DFT results

When a (010)-oriented surface of orthorhombic tungsten titanium oxide WTiO₄ [Cmmm] (3.5-Å-thick slab) is calculated with vdW-DF-C09, the surface energy is 1.50 J/m2.

We ran WC on wurtzite ZnTe [P63mc] (remark: doubtful: it includes the strain energy of another functional's geometry) and found that its formation energy is -0.39 eV/atom. In experiments on ZnTe (F-43m), the formation enthalpy is -28.1 kcal/mol, or -0.609 eV/atom (298 K).

We ran PBE on a (112̄0)-oriented surface of rhombohedral ordered Mg₀.₂Zn₀.₈Te [R3m] (4.4-Å-thick slab) and found that its electron affinity is 3.09 eV.

We ran PET-OMat-S (machine-learned potential) on a (112̄0)-oriented surface of rhombohedral rubidium lanthanum oxide RbLaO₂ [R3̄m] (3.8-Å-thick slab) and found that its surface energy is 0.52 J/m2.

We ran PBEsol on a (112̄0)-oriented surface of hexagonal tantalum tungsten nitride TaWN₂ [P6̄m2] (8.7-Å-thick slab) and found that its work function is 4.52 eV.

We ran PBE+D3(BJ) on a 2D slab of rhombohedral ordered In₀.₅Ga₀.₅S [R3m] (thickness of 4 layers) (remark: doubtful) and found that its electron affinity is 5.34 eV.

When Ta incorporated on the Nb sublattice in cubic Ca₂Nb₂O₇ (calcium pyroniobate) [Fd3̄m] (1 of 8 replaced) is calculated with HSE06@PBE, the calculated widest gap near the Fermi level is 3.762 eV and the calculated gap between filled and empty levels is 3.762 eV. Measurements on undoped Ca2Nb2O7 (phase not stated) find a band gap of 4.3 eV (powder).

When Ru incorporated on the Ta sublattice in orthorhombic CrTaO₄ (chromium tantalate) [Cmmm] (1 of 4 replaced) is calculated with PBE (remark: doubtful), the lattice constant a is 6.513 Å, the lattice constant b is 6.660 Å, the lattice constant c is 2.988 Å, the mean distance from the doped site to its 6 nearest neighbours is 2.036 Å and the change in volume per atom is -2.612 %.

We ran revPBE+D3(BJ) on a 2D slab of monoclinic BiSbSe₃ [C2/m] (number of layers: 1) and found that its ionization energy is 5.58 eV.

When neutral S on the C site in rhombohedral Al₂CS [R3m] (28 atoms per supercell, pure elements as reference) is calculated with PBEsol, the formation energy is -0.96 eV.

We ran PBEsol on a (110)-oriented surface of cubic LiAuCuIn intermetallic [F4̄3m] (8.8-Å-thick slab) and found that its work function is 3.80 eV.

When a (110)-oriented surface of tetragonal ordered Sc₀.₅In₀.₅N [P4/mmm] (4.6-Å-thick slab) is calculated with HSE06, the calculated band gap is 0.68 eV.

We ran PBEsol on a (100) thin film of titanium iridium silicide TiIrSi₂ (slab thickness of about 8 Å, indexed in the ordered cell, Ir atoms nearest the surface replaced with Ru) and found that its mean distance to the nearest neighbour is 2.415 Å, its height between the outermost atoms is 6.136 Å and its distance from a replaced site to the nearest atom of the rest of the film is 2.276 Å.

When Pb incorporated on the Bi sublattice in a sheet of BiSbSTe₂ (1 of 4 replaced) is calculated with MACE-MPA-0 (machine-learned potential), the substitution energy is 0.03 eV.

When Ge2Si3 [C2/m] is calculated with HSE06@PBE, the calculated band gap is 1.05 eV.

We ran WC on MnNiF4 [Cmmm] and found that its calculated gap between filled and empty levels is 0.667 eV.

When a (001) film of CoAl2 (about 8 Å thick, with Ga for the outermost Al) is calculated with PBE, the net magnetic moment is 0.38 μB/atom.

We ran revPBE on Sb incorporated on the Bi sublattice (next to 2 La, 7 Li and 1 Y) in monoclinic Li₆LaYBi₄ intermetallic [P2/m] (1 of 8 replaced) (remark: doubtful: it includes the strain energy of another functional's geometry) and found that its substitution energy is -0.45 eV.

We ran PBEsol on orthorhombic beryllium zinc fluoride Be₂ZnF₆ [C222] and found that its mean electron effective mass is 0.79 m_e.

We ran PBE+D3(BJ) on a 2D slab of orthorhombic PbZrPBr [Pmn2₁] (number of layers: 1) and found that its cleavage energy is 0.43 J/m2.

We ran WC on a (112̄0)-oriented surface of rhombohedral YAlO₃ (yttrium orthoaluminate) [R3̄c] (10.6-Å-thick slab) and found that its electron affinity is 2.42 eV.

We ran PBE on a neutral P interstitial in Ga2Al2PAs3 [P3m1] (32-atom cell) and found that its largest shift of a host atom is 1.237 Å.

We ran PBEsol on a (100)-oriented surface of orthorhombic Fe₃Co intermetallic [Pmma] (5.9-Å-thick slab) and found that its density of states within about 0.2 eV of the Fermi level is 0.900 states/eV per atom, its spin polarisation near the Fermi level is -49.06 % and its largest spin moment on one atom is 2.722 μB.

When orthorhombic platinum palladium silicide PtPdSi₂ [Pmn2₁] is calculated with SCAN, the density of states within about 0.4 eV of the Fermi level is 0.257 states/eV per atom.